Simulation summary

Zr$_{2}$Al$_{2}$O$_{7}$ glass, reaction Zr-O + NH3 → Zr-NH2 + H-O of one molecule with one Zr-O bond, for a single typical 2.17 Å bond, target Zr 8-fold coordinated by O, leaving O attached to 1 Al and 2 Zr at 97° and 112° to the bond
functional: r2SCAN+rVV10
remark: a learned potential made the glass; other bonds change too
zero-point correction to the energy of the molecule beside the bond before it reacts (relative to the free gas and the empty glass): 0.17 eV